DFT results

LiMgPd2Sb2 (P-4m2)
functional: r²SCAN
computed band gap: 0.0 eV